First-principles data

At the MACE-MPA-0 (machine-learned potential) level, Fe3C (Pnma) ((100) plane strained biaxially by +1.5%, remaining dimensions unchanged) shows a strain energy of 5.978 meV atom⁻¹ and a mean biaxial stress (tension positive) of 6.673 GPa.

According to PBEsol, ordered TiSi0.75Ge0.25 (P2/m) (under uniaxial strain of -0.8% in the [001] direction) has a mean atomic volume of 14.6 Å3/atom.